[rMS-RPBEl] Zr2AlSi2 (C2/c), (010) surface, 7.8 Å film (remark: doubtful: the k-mesh, or the interpolation on it, may be too coarse): work function = 3.62 eV
[HSE06] tetragonal Zr4RhGa (1 0 0) (I422), d_slab = 13.3 Å: work function = 3.32 eV